Calculated properties

Zr2AgAuZn4 intermetallic (Amm2, No. 38) by DFT-LDA (remark: doubtful: it includes the strain energy of another functional's geometry) → ZrAuZn2–ZrAgZn2 mixing energy (Cmcm endmembers as reference) 0.628 meV per atom